DFT results

Rb2PdSSe (Imm2), neutral Pd vacancy, periodic cell with 35 atoms; HSE06; largest on-site spin moment: 0.325 Bohr magnetons